First-principles data

crystal, symmetry, functional, average volume per atom [A^3/atom]
NO₃Cl, P2₁, rev-vdW-DF2, 17.0